According to HSE06 on r2SCAN geometries, the extrinsic SF on (0001) in indium monoarsenide (InAs) [P6₃mc] (repeated every 53 Å) has a calculated Eg without the fault of 0.395 eV.

According to TASK on r2SCAN geometries, the single Shockley stacking fault (4,2) on (0001) in SiC [P63mc] (6H polytype, Zhdanov numbers counted towards the Si face, under 3% compressive strain along the plane's normal, counting the work against that constant stress, repeated every 44 Å) (remark: not checked against measurements) has a calculated Eg without the fault of 2.521 eV.

According to HSE06 on r2SCAN geometries, the coherent (111) twin boundary with cations at the boundary plane in lead monoselenide (PbSe) [Fm3̄m] (repeated every 28 Å) (remark: not checked against measurements) has a calculated Eg without the fault of 0.786 eV.

At the HSE06 on r2SCAN geometries level, the intrinsic stacking fault on (111) in GaP [F-43m] (under 2% tensile biaxial strain in the plane, repeated every 44 Å) (remark: not checked against measurements) shows a calculated Eg without the fault of 1.994 eV.

According to HSE06 on r2SCAN geometries, the CTB on (111) in elemental silicon (Si) [Fd3̄m] (under 3% tensile strain along the plane's normal, counting the work against that constant stress, repeated every 36 Å) (remark: not checked against measurements) has a calculated Eg without the fault of 1.081 eV.

At the HSE06 on r2SCAN geometries level, the CTB on (111) in carbon (C) [Fd3̄m] (under 2% compressive biaxial strain in the plane, repeated every 35 Å) (remark: not checked against measurements) shows a calculated Eg without the fault of 5.346 eV.

According to TASK on r2SCAN geometries, the I2 stacking fault on (0001) in AlN [P63mc] (under 3% compressive strain along the plane's normal, counting the work against that constant stress, repeated every 48 Å) (remark: not checked against measurements) has a calculated Eg without the fault of 5.988 eV.

According to HSE06 on r2SCAN geometries, the (111) lamella of four hexagonal-stacked layers in boron monophosphide (BP) [F4̄3m] (both faces together, repeated every 50 Å) (remark: not checked against measurements) has a calculated Eg without the fault of 1.959 eV.

At the HSE06 on r2SCAN geometries level, the CTB on (111) in zinc monosulfide (ZnS) [F4̄3m] (a rotation twin, repeated every 34 Å) (remark: not checked against measurements) shows a calculated Eg without the fault of 3.376 eV.

At the r2SCAN level, the (111) ISF in zinc monoselenide (ZnSe) [F4̄3m] (under 3% compressive strain along the plane's normal, counting the work against that constant stress, repeated every 44 Å) (remark: not checked against measurements) shows a calculated Eg without the fault of 1.872 eV.

According to HSE06 on r2SCAN geometries, the IDB*-type inversion domain boundary on the (101̄0) plane of indium mononitride (InN) [P6₃mc] (repeated every 31 Å) (remark: not checked against measurements) has a calculated Eg without the fault of 0.676 eV.

At the r2SCAN level, the IDB*-type inversion domain boundary on the (112̄0) plane of gallium mononitride (GaN) [P6₃mc] (repeated every 30 Å) (remark: not checked against measurements) shows a calculated Eg without the fault of 2.367 eV.